* single Ti adatom on the Ir(110) surface: PBEsol shortest adatom–Ir bond length at the global-minimum site 2.44 angstrom, zad − z_top(clean) at the lowest-energy site 1.24 angstrom, Bader charge at the most stable site 1.30 e, magnitude of the adatom's Hirshfeld magnetic moment (spin only) at the lowest-energy site 0.00 μB